Calculated properties

Task: estimate the GGA-PBEsol result for In4NAs3 (P3m1, #156).
Answer: average volume per atom 25 Å³ per atom

Q: What does r²SCAN give for ordered W2.5Mo0.5Al (P-4m2, #115)?
A: The average volume per atom is 15 Å³ per atom.

Q: What does GGA-PBEsol give for Ba2LaZrO6 (C2/m, #12) (-0.8% uniaxial strain along [010])?
A: The average volume per atom is 16 Å³ per atom.

Q: What does r²SCAN-L give for Ta2TiN3 (P-62c, #190)?
A: The average volume per atom is 11 Å³ per atom.